[r2SCAN+rVV10] Ru monomer on Mo(110) with a quarter of the first-layer atoms replaced by Zr (remark: the added element's arrangement is assumed): nearest-neighbour distance to Mo at the saddle point for the most facile hop = 2.22 Å, adatom height at the transition state of the easiest hop, relative to the clean surface's outermost atom = 1.61 Å, Bader charge at the saddle point for the most favorable hop = -0.69 e, adatom spin moment magnitude (Hirshfeld) at the lowest-barrier hopping saddle point = 0.00 Bohr magnetons